Computed values

With r2SCAN+rVV10, we obtain for MnInSn₂S₅ (P2₁, monoclinic) a magnitude of e²qQ/h at the In site of 82.9 MHz and a highest NQR transition frequency for In of 13.4 MHz.
With r²SCAN, we obtain for Mo3CoPtN (P213) a formation enthalpy of -0.3 eV/atom.